DFT results

## ordered Sn0.625Ge0.375O in P4mm, tetragonal, P4mm order with 33% unlike pairs
rVV10 results
ΔEf: -1.34 eV per atom